PBEsol + Boltzmann transport with a constant mean free path run on Zr2InN MAX phase, relaxed using the r2SCAN functional (remark: the same calculation in r2SCAN missed its lab check) finished: single-band carrier concentration at 295 K from the absolute value of the mean R_H = 1.40 ×10²² cm⁻³, Hall mobility μ_H at 295 K per nanometer of mean free path = 2.32 cm²/(V s)
r2SCAN with HSE06 band edges run on zinc-blende ZnS [F-43m], As on S's site (remark: this method missed its lab check) finished: most positive stable charge state = 1 e, lowest thermodynamically stable charge state = -1 e
B2GP-PLYP-D3(BJ)//ωB97X-D3(BJ) run on gas-phase dissociative electron attachment e⁻ + tBuOH → (CH3)2COH + CH3⁻, parent molecule: tert-butanol (remark: not checked against measurements) finished: thermodynamic energy threshold E_thr at 0 K = 3.55 eV
ωB97M-V//r2SCAN+rVV10 run on a-Si3N4 with an areal density of 4.3 per nm² for NH2 and 4.3 per nm² for NH, reaction [C2H2N3]* + HfCp(NMe2)3 → NMe2* + [C2H2N3]Hf(C5H5)(NMe2)2 (HfCp(NMe2)3 = (cyclopentadienyl)tris(dimethylamido)hafnium) at a full inhibitor layer of 1,2,4-triazole (bound by triazole + NH2* → C2H2N3* + NH3; 3.4 per nm²), simulation cell cross-section 1.16 nm² (remark: not checked against measurements; its edge-sharing tetrahedra may be unusually reactive; one patch of a glass that a learned potential made; the slab has a lower form) finished: reaction energy before product desorption, relative to the separated reactants = -2.03 eV
PBEsol ΔSCF on r2SCAN+rVV10 geometries run on Mo(110)-(2×1) with 0.5 ML of O in threefold hollow sites, C atom (in CHO2; bonded to H and 2 O) of reacted HCOOH (split into CHO2 (on Mo) and H (on O)), adsorbate coverage of 0.89 per nm² (remark: other products may be lower) finished: binding energy of the C 1s photoemission line (zero at the Fermi level, calibrated using one measured line) = 286.91 eV
HSE06 run on interstitial O in amorphous InGaZnO4 (cooling rate of 3 × 10¹² K/s), at a site where it rests at charge 0 as a peroxide ion, with O bonded to Ga at 1.89 Å, In at 2.19 Å, and O bonded to Zn at 1.96 Å, In at 2.25 Å, Ga at 2.33 Å (remark: a learned potential made the glass; not checked against measurements, and a related check on crystals missed; a single hole may be bound too weakly; one site in one model) finished: (-/0) level's depth below the conduction band minimum = 0.81 eV, (2-/-) level's depth below the conduction band minimum = 1.56 eV, (-/0) level relative to the valence band maximum = 1.83 eV, (2-/-) level relative to the valence band maximum = 1.08 eV
r2SCAN-D4//ωB97X-D3(BJ) run on gas-phase dissociation WCp(CO)(NO) → W(CO)(NO) + Cp (remark: not checked against measurements; the double hybrid and the other functionals disagree; a ground state's spin is unsure) finished: BDE at 0 K = 4.85 eV
B2GP-PLYP-D3(BJ)//ωB97X-D3(BJ) run on the gas-phase dissociative ionization e⁻ + Ru(acac)2(CO)2 → Ru(acac)(CO)2⁺ + acac + 2 e⁻, acac: acetylacetonato (remark: not checked against measurements) finished: thermodynamic energy threshold E_thr at 0 K = 10.95 eV